Calculated properties

CoYGe2 (space group Cmcm) | TASK (remark: not checked against measurements) | resistivity–mean free path product for transport along a, constant-λ approximation 11.6 ×10⁻¹⁶ Ω m² | resistivity–mean free path product for transport along b, constant-λ approximation 36.8 ×10⁻¹⁶ Ω m² | ρ₀λ product along c (constant mean free path approximation) 9.24 ×10⁻¹⁶ Ω m² | directionally averaged resistivity–mean free path product, constant-λ approximation 13.5 ×10⁻¹⁶ Ω m²
AlLuSi (space group Cmcm) | TASK (remark: not checked against measurements) | resistivity–mean free path product for transport along a, constant-λ approximation 12.9 ×10⁻¹⁶ Ω m² | resistivity–mean free path product for transport along b, constant-λ approximation 32.3 ×10⁻¹⁶ Ω m² | ρ₀λ product along c (constant mean free path approximation) 20.5 ×10⁻¹⁶ Ω m² | directionally averaged resistivity–mean free path product, constant-λ approximation 19.1 ×10⁻¹⁶ Ω m²